Computed values

NdNi4In (F-43m), element: Ni; r2SCAN, with a core hole; mean Ni 2p3/2 core-level binding energy from core-hole calculations 852.13 eV; range of Ni 2p3/2 core-level binding energies across sites 0.00 eV